DFT results

crystal  space group  system  theory  work function Φ [eV]
HfNiGe2(100) slab  Pmn2_1, No. 31  7.8-Å-thick slab  r2SCAN+rVV10  4.3